DFT results

crystal & space group & system & functional & remark & highest zone-center phonon frequency [cm⁻¹] \\
\hline
TaNb5N6 & P-6m2 & - & DFT (PBEsol) & without LO-TO splitting & 666 \\
SSc$_2$Se$_3$Y$_2$ & Pm, #6 & -3% biaxial strain in the (001) plane & hybrid DFT (HSE06) & without LO-TO splitting & 339 \\
tantalum(IV) telluride & P6$_3$/mmc, #194 & on the lattice of VTe2 & rVV10 & without LO-TO splitting & 215 \\
Cs$_2$La$_2$SSe$_3$ & P3m1, #156 & +1.5% biaxial strain in the (0001) plane, other dimensions held & DFT (r2SCAN) & without LO-TO splitting & 224 \\